Task: estimate the LDA result for Bi substituting for Ge in a sheet of GeTiO3 (1 in 6) (remark: doubtful).
Answer: ionization potential (IP) 3.38 eV

Q: What does HSE06@PBE give for an isolated sheet of Mo₂S₃Se [Cm] (4 monolayers) (remark: doubtful)?
A: The CBM depth below vacuum is 5.02 eV.

Q: What does PBEsol give for Ru₃Pt [Imm2]?
A: The unit cell dimension a is 2.712 Å, the b-axis length is 8.623 Å, the unit-cell edge length c is 4.695 Å, the D_calc is 15.07 g cm⁻³, the mean NN distance is 2.642 Å and the minimum nearest-neighbour distance is 2.639 Å.

Q: What does PBE0 give for the neutral Mg vacancy in MgAl₂O₄ spinel (28 atoms per supercell)?
A: The theoretical width of the largest electronic gap close to EF is 5.007 eV, the theoretical energy separation between the highest filled and lowest empty states is 1.926 eV, the net magnetic moment of the simulation cell (spin only) is 2 Bohr magnetons and the maximum local spin moment is 0.428 Bohr magnetons.

Task: estimate the rev-vdW-DF2 result for TiNbC₂ [P4/mmm].
Answer: average DOS within approximately ±0.4 eV of the Fermi level 0.302 states/eV per atom

Task: estimate the PBE result for the (11-20) surface of Pb3C2Ge [P3m1] (6.0 Å film).
Answer: ionization potential (IP) 3.72 eV

Task: estimate the PBEsol result for SrSnO2 [P21/m].
Answer: minimum nearest-neighbour distance 2.038 Å

Q: What does HSE06@PBE give for a (100) slab of HfO₂ [Pca2₁] (slab thickness = 10.5 Å)?
A: The theoretical E_gap is 5.96 eV.
Experimentally, bulk HfO2 (amorphous) has a band gap of 5.7 eV (electron energy loss spectroscopy).

Task: estimate the RPBE result for the (111) surface of Mn [Fm-3m] (14.2 Å film) (remark: doubtful).
Answer: average DOS within approximately ±0.2 eV of the Fermi level 1.285 states/eV per atom

Q: What does PBE give for MgCr₂Se₄ [Fd-3m]?
A: The maximum local spin moment is 2.997 Bohr magnetons.

Task: estimate the PBE result for a (11-20) slab of MgCd₂SeTe₂ [P3m1] (slab thickness = 9.1 Å).
Answer: ionization potential (IP) 5.54 eV

Task: estimate the PBEsol result for a (11-20) slab of Hg₂SSe [P3m1] (slab thickness = 6.4 Å).
Answer: CBM depth below vacuum 4.45 eV